Computed values

Compound  Space group  System  Theory  Remark  Result  experiment
wurtzite CdTe  -  -  the study of doping limits (r2SCAN+rVV10, against HSE06's band edges)  -  depth of the n-type pinning level below the bottom of the conduction band -0.24 eV; p-type Fermi level limit above Ev -0.37 eV  -
orthorhombic SnZr₃N  Cmcm, orthorhombic  (011) surface plane  r²SCAN  -  surface energy σ 1.8 J m⁻²  -
LiGeON  Pca21  -  HSE06  -  computed Eg^dir 5.12 eV; bandgap calculated with spin–orbit coupling (SOC) 5.12 eV  -
tetragonal Au₅RhZr₂  P4mm, tetragonal  no spin  r²SCAN  -  atomic volume 18 Å3/atom  -
Sc7Co2Te2  Imm2  (011) surface  r²SCAN  on the second side of (011), next to Sc  DFT-r2SCAN reaction barrier for H₂ dissociation from the adsorbed molecular precursor 0.10 eV; energy barrier for dissociating gaseous H₂ on the surface (r²SCAN) 0.001 eV; H₂ dissociation TS energy (r2SCAN) 0.00 eV  -
HgMnCl4  R-3m  -  r2SCAN+rVV10  -  atomic volume 24 Å3/atom  -
orthorhombic Sn₂SrO₃  Pcca, orthorhombic  -  G₀W₀@r2SCAN, before the exciton  -  computed fundamental gap from G0W0 without electron–hole interaction 3.72 eV  -
hexagonal GaPt₂U  P6₃/mmc, hexagonal  -  r²SCAN  -  formation energy -0.9 eV atom⁻¹  -
orthorhombic CoZr₄N₂  Cmcm, orthorhombic  (130) surface plane  r²SCAN  on (130), with the saddle 0.03 eV below the gas  energy barrier for dissociating gaseous H₂ on the surface (r²SCAN) 0 eV  -
orthorhombic NbKB₂O₆  Pmn2₁, orthorhombic  -  HSE06+D3  -  atomic volume 13 Å3/atom  -
Ce2SbTe  P4/mmm  (110) surface  r2SCAN+rVV10  -  vacuum work function 3.1 eV  -
tetragonal Ga₂ZnTi  P4/mmm, tetragonal  -  r2SCAN+rVV10  -  magnetization M 0.0 μ_B/atom  -
tetragonal In₂Au₄La  I4/mmm, tetragonal  (112) surface plane  r²SCAN  -  vacuum work function 4.0 eV  -
Sm8Pd7CuSb16  I-4m2  no spin  r²SCAN  4f levels left out  computed electronic band gap 0.0 eV  -
monoclinic BiP₅  P2₁/m, monoclinic  -  r2SCAN+rVV10  -  atomic volume 22 Å3/atom  -
monoclinic Bi₅GaCd₂  Cm, monoclinic  -  r2SCAN+rVV10  -  atomic volume 29 Å3/atom  -
Ca2Nb2O7  P21  -  HSE06  -  computed electronic band gap 4.7 eV  Ca2Nb2O7 (phase not stated): band gap 4.3 eV (powder)
otavite (CdCO₃)  -  -  r2SCAN+rVV10  -  magnetization M 0.0 μ_B/atom  -
trigonal MnCaTeO₆  P312, trigonal  -  r2SCAN+U  -  ρ 4.74 g/cm³; ΔE vs. competing phases -67 meV atom⁻¹  -
filled β-Mn-type Re₂Mo₃C  -  (210) surface plane  r²SCAN  -  surface energy σ 2.9 J m⁻²  -
orthorhombic AgLa₂Se  Cmcm, orthorhombic  -  r²SCAN  -  ρ 6.63 g/cm³; ΔE vs. competing phases 32 meV atom⁻¹; cohesive energy (E_coh) 4.55 eV atom⁻¹; total DOS at the Fermi energy 0.68 per eV per atom  -
CaMgZn  Amm2  -  r²SCAN  -  atomic volume 24 Å3/atom  -
orthorhombic Y₂BaO₄  Pnma, orthorhombic  (001) surface plane  r2SCAN+rVV10  -  electron affinity χ from a semilocal functional 1.31 eV; semilocal ionisation potential IP = E_vac − EV 5.13 eV  -
CaFe2O4-type Y₂SrO₄  -  (010) surface plane, atoms: as cut  G₀W₀@r2SCAN, with the vacuum from r2SCAN  -  IP (G0W0) 6.00 eV; depth of the G0W0 quasiparticle conduction band edge below the vacuum level -0.07 eV  -